The (11-20) surface of GaSiO3 (P-31m) (9.4 Å film) was studied in HSEsol, where its E_vac − E_CBM equals 3.53 eV. A Sn atom occupying a Zr lattice site in NbTa2ZrN4 (P4mm, no. 99) (sublattice concentration 1/4) was studied in r²SCAN, where its unit-cell parameter a equals 3.089 Å, its unit-cell edge length c equals 9.313 Å, its mean dopant–neighbour distance over the 6 closest atoms equals 2.323 Å and its volume change per atom equals 1.112 %. Within HSE12, FeSeS (P213) is found to have a calculated electronic band gap of 2.89 eV. Within MACE-MPA-0 (machine-learned potential), Ru4Co3Ir5 (C2) is found to have a heat of formation of 0.04 eV/atom. Experimentally, Al2BaO4 (P63) has a formation enthalpy of -2326 kJ/mol. Al2BaO4 (P6322, no. 182) was studied in r²SCAN+rVV10 (remark: doubtful: it includes the strain energy of another functional's geometry), where its heat of formation equals -3.36 eV/atom. Within GGA-PBEsol, MnCo4AgTe2Se6 (R3m, no. 160) is found to have an atomic volume of 19.0 Å3/atom. A two-dimensional crystal of Mo2WS5Te (Cm, no. 8) (1L) was studied in r²SCAN+D3(BJ), where its electron effective mass equals 0.50 m_e. a (010)-oriented GaAgSTe surface (Cc, no. 9) (slab thickness = 4.2 Å) was studied in LDA (remark: doubtful: it includes the strain energy of another functional's geometry), where its surface energy per unit area equals 0.39 J m-2. Within GGA-PBEsol, a (100)-oriented IrFe8 surface (I4/mmm, no. 139) (slab thickness = 8.5 Å) is found to have a magnetic moment of 2.34 μB/atom. ScAgTe2 (P-3m1) was studied in HSE, where its calculated largest Eg near the Fermi energy equals 0.907 eV and its calculated HOMO-LUMO energy gap ΔEHL equals 0.907 eV. Within DSH, a N atom occupying an O lattice site in NbFrOBr4 (C2, no. 5) (sublattice concentration 1/5) is found to have a calculated HOMO-LUMO energy gap ΔEHL of 2.683 eV, a total spin magnetic moment of the cell of 1 Bohr magnetons and a maximum spin magnetic moment on a single atom of 0.654 Bohr magnetons. Within LDA, VHfO4 (Pmmm, no. 47) is found to have a calculated electronic band gap of 0.00 eV. Within r²SCAN, a neutral Y-site vacancy in CuY3Mg3Ge2 (P-62m, no. 189) (27 atoms per supercell) is found to have a DOS near EF (about ±0.4 eV) of 0.331 states/eV per atom. Within LAK, a neutral Sb-site vacancy (next to 2 Se and 4 Te) in a sheet of Sb2SeTe2 (20-atom host supercell, chemical potentials taken from the elemental phases) (remark: doubtful: it includes the strain energy of another functional's geometry) is found to have an energy of formation of 1.35 eV. Ni5Co2Cu4 (Cm) was studied in EAM (force field), where its bulk elastic modulus equals 158 GPa. Within r²SCAN, a (100)-oriented PtLaMg surface (P4/nmm, no. 129) (slab thickness = 10.5 Å) is found to have a calculated electronic band gap of 0.00 eV. Within r²SCAN, a neutral Sb-site vacancy (8-fold site) in ZnCaBaSb2 (Cmc21, no. 36) (30 atoms per supercell) is found to have an avg. 1NN radial relaxation around the defect (+ outward, − inward) of 0.043 Å and a greatest distance moved by any host atom of 0.654 Å. Within HSE, a (11-20)-oriented ZnSe surface (R3m, no. 160) (slab thickness = 6.0 Å) is found to have a ⟨dNN⟩ of 2.406 Å, a film thickness measured between the outermost atomic centers of 4.312 Å and a closest atom–atom distance of 2.376 Å. a (10-10)-oriented GaMn3 surface (P63/mmc, no. 194) (slab thickness = 4.4 Å) was studied in PBEsol+DMFT (remark: not the ground state), where its largest screened d-shell local moment in the paramagnetic phase equals 1.973 Bohr magnetons, its largest unscreened (instantaneous) d-shell local moment equals 2.741 Bohr magnetons and its ratio of the quasiparticle effective mass to the band mass equals 4.379. A neutral Pt-site vacancy (next to 4 Pt and 8 Rh) in Pt3Rh2 (I4/mmm, no. 139) (45 atoms per supercell) was studied in r²SCAN+SOC, where its DOS near EF (about ±0.4 eV) equals 1.419 states/eV per atom. When SnSrO3 (Pnma) is measured, the optical gap is 3.88 eV (298 K, direct allowed transition, undoped, UV-visible absorption). Within HSE, a Rb atom occupying a Sr lattice site in SnSrO3 (Imma, no. 74) (sublattice concentration 1/6) is found to have a calculated largest Eg near the Fermi energy of 3.205 eV and a calculated HOMO-LUMO energy gap ΔEHL of 0.000 eV. a (11-20)-oriented Pd5Ir surface (P-6m2, no. 187) (slab thickness = 6.8 Å) was studied in GGA-PBEsol, where its workfunction equals 4.88 eV. Within r²SCAN, the (101) surface of Ba3Ni2O6 (I4/mmm) (11.4 Å film) is found to have a DOS near EF (about ±0.2 eV) of 0.282 states/eV per atom, a spin polarisation in the vicinity of the Fermi level of 7.63 % and a maximum spin magnetic moment on a single atom of 1.723 Bohr magnetons. Cu substituting for Ca in CaGeO3 perovskite (Pnma) (1 in 8) was studied in r²SCAN+D3(BJ)-ATM, where its total spin magnetic moment of the cell equals 1 Bohr magnetons and its maximum spin magnetic moment on a single atom equals 0.673 Bohr magnetons. The (10-10) surface of Y3AuAl3Si2 (P-62m) (6.0 Å film) was studied in mBEEF (remark: doubtful), where its workfunction equals 3.07 eV. Experiment gives undoped ZnTe (F-43m) a band gap of 2.3 eV (300 K). Within DD-RSH-CAM, a Cd atom occupying a Zn lattice site in ZnTe (F-43m, no. 216) (dopant: Cd, 6.25%) is found to have a calculated largest Eg near the Fermi energy of 2.425 eV and a calculated HOMO-LUMO energy gap ΔEHL of 2.425 eV. a (110)-oriented Pd2Ti3 surface (P4/mmm, no. 123) (slab thickness = 8.0 Å) was studied in r²SCAN+rVV10 (remark: doubtful), where its workfunction equals 4.08 eV. a (11-20)-oriented AlPtBa2 surface (R3m, no. 160) (slab thickness = 8.9 Å) was studied in PET-MAD-S 1.6 (machine-learned potential), where its surface energy per unit area equals 0.53 J m-2. Within DD-r²SCANH, MgHgZnS3 (P3m1) is found to have a calculated largest Eg near the Fermi energy of 2.387 eV and a calculated HOMO-LUMO energy gap ΔEHL of 2.387 eV. PbSnCd2P4 (I-4, no. 82) was studied in HSE, where its calculated electronic band gap equals 0.64 eV. Within PET-OMAD-S (machine-learned potential), a (10-10)-oriented InAgSr surface (P-62m, no. 189) (slab thickness = 20.2 Å) is found to have a surface energy per unit area of 0.65 J m-2. Within vdW-DF3-opt2, a neutral W vacancy (next to 3 Ti and 11 W) in TiW6 (R-3m) (28-atom cell, Ti-rich) (remark: doubtful: it includes the strain energy of another functional's geometry) is found to have an energy of formation of 4.61 eV.